First-principles data

Q: What does hybrid DFT (HSE06) give for polar orthorhombic HfO2 whose cation sites are 3.12% Al and 3.12% Y, with 1.56% of the O sites vacant to compensate (fully relaxed (zero stress), one Hf30AlYO63 SQS realization, single ferroelectric domain, Voigt axes 1 ∥ long lattice vector and 3 ∥ P counted from fluorite) (remark: not checked against measurements)?
A: The elastic constant C11 is 324 GPa, the elastic constant C22 is 402 GPa, the elastic constant C33 is 401 GPa, the elastic constant C23 is 129 GPa, the elastic constant C13 is 90 GPa and the elastic constant C12 is 127 GPa.

Task: estimate the hybrid DFT (HSE06) result for free-standing 2H-phase WSe2 monolayer with one Se atom replaced by NH3 (remark: the same atoms are lower as another defect; not checked against measurements).
Answer: formation energy when neutral (from N2 gas, H2 gas and solid Se) 2.04 eV

Q: What does optB86b-vdW on r2SCAN geometries give for Nb at the Si position in orthorhombic ZrSi2 (Cmcm) (most stable of the symmetry-inequivalent sites) (remark: not checked against measurements)?
A: The solution energy (against bulk Nb and bulk Si) is 1.47 eV.

Task: estimate the DFT (r2SCAN) result for a complex of a vacant O site and C at the Al position in corundum (Al2O3) (spin-polarized, total moment 1 μB at charge state 0 and 2 μB at charge state -1) (remark: it has rearranged away from the named sites; one charge is never the lowest (negative U); the same atoms are lower as another defect; this method missed its lab check).
Answer: transition level above valence band (0/-1) 3.52 eV and transition level below conduction band (0/-1) 3.63 eV

Task: estimate the hybrid DFT (HSE06) result for a complex of Ti at the Al position and Hf at the Al position in AlN (charge 0, spin 1, about C1 symmetry, nucleus: N with 3 Al at 1.88 to 1.90 Å and 1 Hf at 2.09 Å, 4.8 Å from the atom with the most spin).
Answer: isotropic ¹⁴N hyperfine coupling a 3.08 MHz, axial ¹⁴N hyperfine coupling b (A∥ = a + 2b) 0.60 MHz, quadrupole coupling eQVzz/h of ¹⁴N -0.82 MHz, field-gradient asymmetry η 0.07, net spin on the atom (in its Voronoi cell) 0.027 electrons and net s spin on the atom (in its PAW sphere) 0.002 electrons

Task: estimate the rev-vdW-DF2 result for an ordered monolayer of the carboxylic acid C19H38O2 (R-COOH → RCOO* + H*, R = octadecyl, H* on a surface anion) on bare rutile SnO2(110) (grafting density 4.66 molecules/nm², 2 per simulation cell) (remark: this kind of calculation missed its lab check; sensitive to the slab's thickness; such tilts were far too large; not every molecule is bonded to the surface; protons moved, so the layer isn't quite the equation's product).
Answer: mean tilt of the tails from the surface normal 38.5 degrees

Task: estimate the rev-vdW-DF2//r2SCAN+rVV10 result for the etch step (*As)2(*AsF)InF → the surface without it + InF(g) (InF leaving; once the site has reacted with 1 F2) on bare InAs(110) (1.57 nm² cell) (remark: not checked against measurements; a higher saddle may lie on the way; a spin crossing wasn't calculated; it's only for a move to another site; its electronic state is in doubt; the saddle may be that of another motion).
Answer: activation barrier 1.33 eV and reverse barrier (from the adsorbed products) 1.03 eV

Task: estimate the RPBE on rescaled r2SCAN geometries result for the bound Cl–vacancy pair, with the vacancy on the W site, in tetragonal WSi2 (I4/mmm) (Cl coordinated by 5 Si, vacancy formation energy included, Cl referenced to Cl2 gas and removed W to elemental W) (remark: not checked against measurements; vacancy energies converge slowly with the cell's size in this crystal).
Answer: solution energy (without zero-point energy) 5.90 eV and solution energy (with zero-point energy from r2SCAN) 5.94 eV

Q: What does rev-vdW-DF2 give for PF adsorbed on Rh(100) (remark: this method missed its lab check)?
A: The formation energy (against HF(g), PH3(g) and H2(g)) is -3.54 eV.

Q: What does r2SCAN+rVV10 give for the reaction Y-O + NH3 → Y-NH2 + H-O of one molecule with one Y-O bond in amorphous Y2O3 (at one 2.16 Å bond picked as typical, with the attacked Y bonded to 6 O, and the leaving O to 4 Y at angles of 87°, 100° and 105° to the bond) (remark: a learned potential made the glass; other bonds change too; includes a lasting rearrangement of the glass)?
A: The zero-point correction to the energy of the molecule beside the bond before it reacts (relative to the free gas and the empty glass) is 0.12 eV.

Task: estimate the ωB97X-D3(BJ) result for gaseous Co(CF3)(CO)4⁺ (doublet, cation of: tetracarbonyl(trifluoromethyl)cobalt).
Answer: Hirshfeld charge on the Co atom 0.12 e, Hirshfeld charge on the trifluoromethyl ligand -0.04 e, least positive Hirshfeld charge on one carbonyl ligand 0.21 e, most positive Hirshfeld charge on one carbonyl ligand 0.24 e, Hirshfeld spin population on the Co atom 1.01 and Hirshfeld spin population on the trifluoromethyl ligand -0.09

Q: What does hybrid DFT (HSE06) give for a complex of a vacant O site and Ca at the Ga position in β-Ga2O3 (charge +2, spin 1/2, on the Ga site with 4 O at a mean 1.84 Å and the O site with 3 Ga at a mean 1.91 Å, about C1 symmetry, nucleus: Ga with 6 O at 1.92 to 2.08 Å, 2.06 Å from the atom with the most spin) (remark: the isotropic part lacks core polarization)?
A: The isotropic ⁶⁹Ga hyperfine coupling a is -47.9 MHz and the axial ⁶⁹Ga hyperfine coupling b (A∥ = a + 2b) is -0.26 MHz.

Task: estimate the rev-vdW-DF2 result for the Sb_Si defect 0.4 Å beneath the Sc-terminated (010) surface of ScSi (axis convention c < a < b, Sb does not stay on the substitutional site) (remark: run without spin, though it may be magnetic).
Answer: height of Sb above the clean surface's top atoms 1.39 Å, displacement of Sb from the lattice site 1.78 Å, distance from Sb to the nearest Sc 2.92 Å, Bader charge of Sb -1.33 e and largest displacement of a host atom 0.12 Å

Q: What does hybrid DFT (HSE06) give for non-defect Si–Si bond near the interface of Si(001) covered by SiO2 (layer: amorphous SiO2, distance from interface 2: 0.2 Å, bonded atoms: 1 O + 3 Si) (remark: one site in one model)?
A: The shortest distance across the site, Si-Si (charge state 0) is 2.35 Å.

Task: estimate the r2SCAN+rVV10//rev-vdW-DF2 result for Ir(hfac)(CO)2(ads) → Ir(hfac)(CO)(ads) + CO(ads) on Ir(211) bearing 7.7 O atoms per square nanometre (1.82 nm² cell, hfac: hexafluoroacetylacetonate) (remark: the same calculation in rev-vdW-DF2 missed its lab check on clean surfaces' barriers; the barrier may be far too high, as the path may not begin at the reactant's lowest pose; it binds differently on the clean surface).
Answer: energy of the transition state less that on the clean surface, both relative to the gas 3.66 eV

Q: What does RPBE on rescaled r2SCAN geometries give for a free-standing (10-11) slab, 0.67 nm thick, of hexagonal Ti (P6_3/mmc) (6-atomic-layer slab, Ti-terminated on both sides with an unrelaxed first interlayer spacing of 0.37 Å) (remark: not checked against measurements)?
A: The excess energy over the bulk crystal (0 K) is 0.590 eV/atom and the excess energy per nominal surface area (0 K) is 1.79 J/m².